Si2AsH4 (R-3), (02-21) surface | r2SCAN | VBM depth below vacuum 5.71 eV